K2RhF4 in I4/mmm, #139 / r2SCAN linear response, Monte Carlo / Néel temperature from linear-response theory: 50 K
TiO2 in Pnma, #62 / r2SCANh / computed electronic band gap: 4.50 eV [experiment: TiO2 (anatase, I41/amd): band gap = 3.2 eV (bulk)]
La2Ru2Br in Amm2, #38, spin-paired calculation / r2SCAN+rVV10 / cell volume per atom: 26.9 Å^3/atom
Sc7Os2Te2 in Imm2 / r²SCAN / enthalpy of formation: -0.73 eV atom⁻¹
Pt6S5Br2 in Imm2, #44 / HSE06+D3 / cell volume per atom: 19.6 Å^3/atom
Mn2FeTe3 in Pmmn / r2SCAN+rVV10 / volumetric mass density: 5.47 g/cm3 / energy relative to competing phases: 54 meV per atom / cohesion energy: 3.59 eV atom⁻¹
SbSF in Pmc21 / HSE06 / computed smallest valence-to-conduction band separation at the same k-point: 2.63 eV
K2NaCuF6 elpasolite / r²SCAN / volumetric mass density: 3.37 g/cm3 / energy relative to competing phases: -45 meV per atom / cohesion energy: 3.80 eV atom⁻¹
CsPrTe2 in P6_3/mmc, #194 / PBE / cell volume per atom: 42.9 Å^3/atom
chalcopyrite CuGaS2 in I-42d, #122 / r²SCAN / computed electronic band gap: 1.25 eV [experiment: band gap = 2.53 eV]
TlFeO2 in R-3m, #166 / r²SCAN / maximum magnetic moment on an individual atom: 3.87 μ_B / magnetisation μ0M: 0.00 T / modulus of the electron spin polarization P(EF): 0.0 % / energetic preference for ferromagnetism over the lowest-lying alternative ordering: -68.9 meV per magnetic atom
Zn(IO3)(OH) in Cc / r2SCAN+D4 / volumetric mass density: 4.37 g/cm3 / energy relative to competing phases: 51 meV per atom